We ran DFT (r2SCAN) on the (11-20) surface of FrLuS2 in P63/mmc (9.9 Å film) and found that its ionization potential is 4.0 eV.